| formula | symmetry | case | theory | remark | result |
|---|---|---|---|---|---|
| VTiTaGe3 | Imm2 | - | WC | doubtful: it includes the strain energy of another functional's geometry | ΔH_f -0.15 eV/atom |
| Zr6CN4O | C2 | -1.5% biaxial strain in the (001) plane | HSE06 hybrid DFT | - | theoretical bandgap 0.00 eV |
| B1 tantalum monocarbide | - | +1.6% biaxial strain in the (001) plane | rSCAN | - | average DOS within approximately ±0.2 eV of the Fermi level 0.304 states/eV per atom; average electron speed at the Fermi level 9.926 10⁵ m/s; average of the two in-plane principal stresses (tension taken as positive) 12.82 GPa |
| GeSi6C | Amm2 | -0.75% uniaxial strain along [001] | r2SCAN meta-GGA | - | a 3.674 Å; unit-cell parameter b 7.412 Å; c-axis length 10.35 Å; ρ 2.982 g/cm^3; mean nearest-neighbour (NN) spacing 2.144 Å; smallest first-neighbour distance of germanium 2.292 Å |
| CoNiIn6 | P4/mmm | - | HSE06 hybrid DFT | - | average DOS within approximately ±0.2 eV of the Fermi level 0.344 states/eV per atom; spin polarisation in the vicinity of the Fermi level -3.11 %; largest single-site spin moment (m_max) 1.681 μB |
| Fe5Ni4Si3 | C2/m | - | N12 | doubtful: it includes the strain energy of another functional's geometry | total energy with respect to the Imm2 configuration with 67% unlike-atom pairs -16.84 meV/atom |
| Ca2Ir4ZnSn3 | P-4m2 | - | optB88-vdW | doubtful: it includes the strain energy of another functional's geometry | ΔH_f -0.45 eV/atom |
| GaB4As3PSb | P1 | - | GGA-PBEsol | doubtful | average electron effective mass 0.30 m₀ |
| SrPb2Hf3O9 | Cmmm | - | BEEF-vdW | - | ΔH_f -2.90 eV/atom |
| InGaB5Sb7 | R3m | - | DFT-LDA | - | average DOS within approximately ±0.4 eV of the Fermi level 0.182 states/eV per atom |
| TaMoCo4Al2 | P4/mmm | - | OFR2 | - | average DOS within approximately ±0.2 eV of the Fermi level 0.338 states/eV per atom; spin polarisation in the vicinity of the Fermi level 86.55 %; largest single-site spin moment (m_max) 1.141 μB |
| Ni5LiP | P4/mmm | +3% uniaxial strain along [110] | DFT-LDA | - | theoretical bandgap 0.00 eV |
| zirconium(IV) molybdate (ZrMo2O8) | C2/m | -0.8% uniaxial strain along [001] | RS-DDH | - | theoretical bandgap 4.84 eV |
| W6PtRh | P4/mmm | - | MACE-MPA-0 (machine-learned potential) | - | bulk modulus 283 GPa |
| Hf2NiCu3AlGa | P3m1 | - | SCAN | - | average DOS within approximately ±0.4 eV of the Fermi level 0.394 states/eV per atom |
| La5Sn2O12 | C2/m | - | SevenNet-0 (machine-learned potential) | - | ΔH_f -2.88 eV/atom |
| elemental fluorine (F) | Pbca | - | SCAN+rVV10 | - | average electron effective mass 3.33 m₀ |
| YTi2Al4 | I4/mmm | - | WC | - | theoretical bandgap 0.00 eV |
| Ba3ZnAlSn2 | Imm2 | - | r2SCAN meta-GGA | - | bulk modulus 32 GPa |
| MgCdHgSe3 | C222_1 | on the lattice of MgCdHgS3 | PET-MAD-S 1.6+D3(BJ) (machine-learned potential) | - | bulk modulus 57 GPa |
| VSi7C8 | P3m1 | - | PET-OMat-S (machine-learned potential) | without LO-TO splitting | highest Γ-point phonon frequency 897 cm⁻¹ |
| GdAg2In | Fm-3m | +2.25% shear strain between [110] and [001] | GGA-PBEsol | - | mean nearest-neighbour (NN) spacing 2.957 Å; smallest first-neighbour distance of gadolinium 2.983 Å; distance from gadolinium to the furthest atom in its first coordination sphere 3.010 Å |
| HMnOBr | Cmc2_1 | - | HSE06 hybrid DFT | - | theoretical bandgap 3.81 eV |
| Pd7Al | I4/mmm | - | vdW-DF | - | average DOS within approximately ±0.2 eV of the Fermi level 1.081 states/eV per atom |